First-principles data

ZnEt2 adsorbed on fluorinated bixbyite In2O3(111), with 3.4 bridging F per nm², undissociated, 0.56 molecules/nm²
functional: r2SCAN+rVV10
remark: at best metastable, as a reacted form is lower in r2SCAN+rVV10; a bond of the surface opens
shortest Zn(adsorbate)-In(surface) bond length: 2.87 Å
shortest Zn(adsorbate)-F(surface) bond length: 2.01 Å
largest Zn-C bond length change upon adsorption: 0.084 Å